Calculated properties

Crystal	Symmetry	Theory	Result
monoclinic Ni<sub>3</sub>Ti<sub>2</sub>Te<sub>3</sub>O<sub>16</sub>	Cm, #8	r2SCAN+U	electron DOS mass m<sub>de</sub> 0.79 m_0; effective density of states at the conduction band edge at room temperature 1.8e+19 cm⁻³; spacing of the two lowest conduction bands in the spin channel of the CBM 0.39 eV; hole eff. mass 3.6 m_0; m<sub>h</sub>* (DOS) 6.4 m_0; effective density of states for holes at room temperature 4.1e+20 cm⁻³
monoclinic CuAuS<sub>4</sub>	P2/c, #13	r²SCAN	ratio of bulk to shear moduli (K/G) 1.74; speed of sound (longitudinal) 4.09 km s⁻¹; transverse speed of sound 2.33 km s⁻¹; average elastic wave velocity v<sub>m</sub> 2.59 km s⁻¹; Debye temperature T<sub>D</sub> 289 K; glass limit of κ<sub>lat</sub> 0.68 W m⁻¹ K⁻¹